Crystal; System; Theory; Remark; Result
unsupported 6-cation-layer HfO₂ (010) slab cleaved from the monoclinic P21/c phase; with 1 × (O replaced by 2 F) on each face per 26 Å² cell; one-shot HSE06 on r2SCAN+rVV10 orbitals and geometries; "not checked against measurements; the k-mesh can miss a band edge"; "ionisation energy (mean of both faces) 9.14 eV; electron affinity (mean of both faces) 3.14 eV; calculated band gap (counting any surface states) 6.00 eV"
unsupported 6-cation-layer (001) slab cleaved from ferroelectric o-ZrO₂ (Pca21); polar axis c, with 2 × (F⁻ added on the positive face and O replaced by F on the negative face) per 27 Å² cell, faces named by its polarization as cut; one-shot HSE06 on r2SCAN+rVV10 orbitals and geometries; "not checked against measurements; the film left that phase as it relaxed, and what it became depends on the search; the k-mesh can miss a band edge"; "ionisation energy (polarization's positive face) 8.39 eV; ionisation energy (polarization's negative face) 8.39 eV; electron affinity (polarization's positive face) 3.04 eV; electron affinity (polarization's negative face) 3.04 eV; calculated band gap (counting any surface states) 5.34 eV"
unsupported 8-cation-layer (101) slab cleaved from ferroelectric o-Hf₀.₅Zr₀.₅O₂ (Pca21); polar axis c, Hf and Zr in alternate planes, at +1.5% biaxial strain, bare; r2SCAN+rVV10; "the same calculation in HSE06 missed its lab check; it may have no barrier to the lower form; only metastable; the k-mesh can miss a band edge"; "ionisation energy (from the bulk band edge, polarization's positive face) 5.70 eV; ionisation energy (from the bulk band edge, polarization's negative face) 7.34 eV"